Computed values

Q: What does ωB97M-V//r2SCAN+rVV10 with a CCSD(T) cluster correction give for the reaction H* + H* → H2(g) (recombinative desorption) at the two atoms of one dimer (Ge-H and Ge-H) on H-covered Si(001)-2×1, with its top layer of Ge (2.36 nm² simulation cell) (remark: not checked against measurements)?
A: The energy change of reaction, final state = separated products is 1.60 eV, the reaction energy ΔE before by-product desorption, products adsorbed is 1.53 eV and the energy of desorption of the gaseous product is 0.07 eV.

Q: What does rev-vdW-DF2 on r2SCAN+rVV10 geometries give for the reaction Al-O + H2O → Al-OH + H-O of one molecule with one Al-O bond in MgAl2O4 glass (attack on the Al of one AlO4 unit, at a 1.75 Å bond selected for a low-lying product, leaving O shared by 2 Al and 1 Mg at 96° and 132° to that bond) (remark: the same calculation in r2SCAN+rVV10 missed its lab check on reaction energies; a learned potential made the glass; other bonds change too; the search is unsure in glasses with a metal; the molecule falls apart with no barrier; the attacked bond doesn't fully break; includes a lasting rearrangement of the glass)?
A: The ΔEr with respect to the isolated gas molecule and the empty glass host (exothermic if < 0) is -0.92 eV.

Task: estimate the r2SCAN+rVV10//rev-vdW-DF2 result for the reaction CHOH* → CH* + OH* on Ir(111) (remark: not checked against measurements).
Answer: reaction energy at infinite separation of the adsorbed species -0.46 eV

Task: estimate the RPBE//rev-vdW-DF2 result for N2H4* → 2 NH2* on Ni(111) (remark: not checked against measurements).
Answer: reaction energy at infinite separation of the adsorbed species -1.36 eV

Q: What does optB88-vdW//rev-vdW-DF2 give for SiHCl3(a) → SiCl3(a) + H(a) on NiSi(111)-Ni/Si (remark: not checked against measurements)?
A: The reaction energy at infinite separation of the adsorbed species is -1.31 eV.

Task: estimate the r2SCAN+rVV10//rev-vdW-DF2 result for the reaction Ru(MeCp)2* + H* → Ru(MeCp)* + MeCpH* on Ru(0001) (MeCpH: 1-methylcyclopentadiene) (remark: this method puts whole depositions too far uphill).
Answer: reaction energy at infinite separation of the adsorbed species -1.66 eV

Q: What does r2SCAN+rVV10//rev-vdW-DF2 give for the loss of one O atom from adsorbed PF2O to the Rh(111) surface, leaving PF2* and O* (remark: not checked against measurements; the slab's lower magnetic state isn't used)?
A: The reaction energy at infinite separation of the adsorbed species is 0.28 eV.

Q: What does r2SCAN+rVV10//rev-vdW-DF2 give for the reaction Al(C2H5)(acac)* → Al(acac)* + C2H5* on Al/Ir-terminated IrAl(110) (acac: acetylacetonate) (remark: this method puts whole depositions too far uphill)?
A: The reaction energy at infinite separation of the adsorbed species is 0.19 eV.